The reaction O-HfI3* + H → O-HfI2* + HI (ligand's removal by a hydrogen atom; following O-H* + HfI4 → O-HfI3* + HI; the grafted Hf is bonded to one O and one OH of the surface) on α-cristobalite SiO2(101) with 4.9 single silanols per nm² (1.63 nm² cell) was studied in HSE06-D3(BJ)//r2SCAN+rVV10 (remark: not checked against measurements; no saddle was found), where its overall barrier (largest rise from any state to a later one, desorption included) equals 0.85 eV.